Pb2CdTe3 (space group No. 164)
functional: MACE-MPA-0 (machine-learned potential)
Hill shear modulus: 15.50 GPa
Hill Young's modulus EH: 41.32 GPa
elastic stiffness coefficient c11: 58.49 GPa
elastic stiffness coefficient c12: 33.39 GPa
elastic stiffness coefficient c13: 30.61 GPa
elastic stiffness coefficient c33: 64.14 GPa

In2AlP3 (space group No. 119)
functional: PET-OMat-S (machine-learned potential)
Hill shear modulus: 36.14 GPa
Hill Young's modulus EH: 91.69 GPa
elastic stiffness coefficient c11: 122.3 GPa
elastic stiffness coefficient c12: 27.20 GPa
elastic stiffness coefficient c13: 49.93 GPa
elastic stiffness coefficient c33: 95.90 GPa

Fe2Pt3Co3 (space group P4mm)
functional: PET-OMat-S (machine-learned potential)
Hill shear modulus: 87.48 GPa
Hill Young's modulus EH: 219.4 GPa
elastic stiffness coefficient c11: 220.8 GPa
elastic stiffness coefficient c12: 107.4 GPa
elastic stiffness coefficient c13: 116.8 GPa
elastic stiffness coefficient c33: 215.7 GPa

Li6Hf2S7 (space group No. 15)
functional: SevenNet-0 (machine-learned potential)
Hill shear modulus: 24.61 GPa
Hill Young's modulus EH: 62.43 GPa
polycrystalline Poisson's ratio ν (Hill average): 0.268
speed of sound (longitudinal, polycrystalline): 4.564 km s⁻¹
isotropic aggregate VS: 2.568 km s⁻¹
θD from the mean sound velocity: 321.8 K